DFT results

Crystal & Symmetry & Theory & Remark & Formation energy [eV atom⁻¹] \\
\hline
ordered Sn$_{0.3}$Si$_{0.7}$ & R3m & TPSS & doubtful: it includes the strain energy of another functional's geometry & 0.17 \\